Formula & Space group & System & Theory & Remark & Theoretical band gap E$_g$ [eV] \\
\hline
Zn$_3$SnHg$_2$S$_6$ & P1, no. 1 & - & PBEsol0 & - & 2.09 \\
In2B2N3P & Imm2 & - & SCAN0 & - & 1.83 \\
NiNb2S4Se2 & C2/m & +3.6% shear strain between [001] and [010] & HISS & - & 0.00 \\
Ni$_8$Al & I4/mmm, no. 139 & - & HISS & - & 0.00 \\
delta-vanadyl phosphate & - & -1% strain applied along the [001] axis & GW (G0W0@r²SCAN) & - & 4.00 \\
Pt3Ni2 & P-1 & no spin & HSE06 & - & 0.00 \\
NiZn$_7$ & Fm$\bar{3}$m, no. 225 & - & r2SCAN & - & 0.00 \\
TlCuSnTe$_3$ & P2$_1$/m, no. 11 & - & HSE06 & doubtful & 0.28 \\